Calculated properties

[DFT-r2SCAN] TiSi2 (Cmcm), Co migration by the vacancy mechanism, on Ti's site, paired with a vacancy of Ti, axes a < c < b (remark: this method missed its lab check; an upper bound; a lower path may be missing): diffusion activation energy at constant vacancy concentration = 3.72 eV